DFT results

| Crystal | Space group | Case | Functional | Lowest optical phonon at the zone centre (negative if imaginary) [cm⁻¹] |
|---|---|---|---|---|
| Hg2Cd2Se3Te | Pm | +1.5% biaxial strain in the (100) plane | PBEsol | 21.74 |